## clean AlSb(110), neutral N atom on Sb's site, 1.61 nm² cell
r2SCAN+rVV10 results
remark: this method missed its lab check
E(top layer) − E(layer 6): -0.97 eV
segregation energy from the sixth atomic layer to the second atomic layer, negative if favourable: -0.62 eV
total-energy difference E$_{3rd}$ layer − E$_{6th}$ layer: 0.04 eV
energy change on moving the atom from the sixth to the fourth layer: -0.09 eV

## hydroxylated wz-ZnO(0001) (5.6 μ-OH nm⁻²), surface O atom (bonded to 3 Zn, and to In of the adsorbate; 0.1 Å below the adsorbate-free surface's top heavy atom) beside the adsorbed product of the step O-H* + InEt3 → O-InEt2* + C2H6, coverage 0.92 per nm²
r2SCAN ΔSCF on r2SCAN+rVV10 geometries results
remark: its lab check passed, but had no case like this; the slab has an unscreened polarization field; the product may have lower forms
final-state contribution to the O 1s core-level shift relative to the substrate peak: -0.14 eV

## F interstitial in amorphous Ga$_2$O$_3$, at a site where it rests at charge -1 as a fluoride ion, with F bonded to Ga at 1.89 Å, Ga at 1.97 Å, Fermi level at the conduction band minimum, against ½F2
HISS results
remark: a learned potential made the glass; not checked against measurements; one site in one model
formation energy in charge state -1: -4.72 eV

## Pd(111) clean surface, reaction Ti(NMe2)4 → Ti(NMe2)3* + NMe2* (dissociative adsorption), 1.05 nm² cell
r2SCAN+rVV10 results
remark: not checked against measurements; r2SCAN+rVV10's magnetism here may be an artefact
precursor-state adsorption energy before reaction (negative = bound): -3.05 eV
reaction energy with the separated reactants as the zero of energy, to the product: -2.32 eV
reaction energy relative to the separated reactants, product at the best site found: -2.90 eV